Task: estimate the HSE06@PBE result for LaYAl2O6 (P4/mmm, No. 123) (sheared by +0.75% between the [110] and [001] axes).
Answer: computed lowest direct band-gap energy E_dir 5.021 eV

Task: estimate the DFT-r2SCAN result for PbCaHf2O6 (I-42m, No. 121).
Answer: hole effective mass mh* harmonically averaged over directions 1.313 m_e

Task: estimate the DFT (LDA) result for LiIrGa2 (Fm-3m, No. 225).
Answer: enthalpy of formation -0.5 eV/atom

Q: What does BLYP give for RuPdNi2Si4 (Pm)?
A: The enthalpy of formation is -0.3 eV/atom.

Task: estimate the DFT-PBE result for GeBi2S2Te2 (I-4m2, No. 119) (lattice parameters set to SnBi2S2Te2 values).
Answer: average nearest-neighbor distance ⟨dNN⟩ 2.922 Å and mean distance between the germanium site and the 6 closest atoms 2.978 Å

Q: What does PBE+D3(BJ) give for VSeS (P-6m2)?
A: The mass density is 5.017 g cm⁻³, the average nearest-neighbor distance ⟨dNN⟩ is 2.396 Å, the a-axis lattice constant is 3.211 Å, the unit-cell parameter c is 24.02 Å and the mean distance between the vanadium site and the 6 closest atoms is 2.409 Å.

Task: estimate the DFT-PBEsol result for TiNbSiGe (Pmmm, No. 47) (under uniaxial strain of +1% in the [001] direction).
Answer: d_max from Ge to its first coordination shell 3.017 Å and average transverse strain -0.379 %

Q: What does PBE+D3(BJ) give for InGaSe2 (R3m) (+3.6% uniaxial strain along [11-20], other dimensions held)?
A: The strain energy is 7.164 meV per atom and the uniaxial normal stress (compression negative) is 2.449 GPa.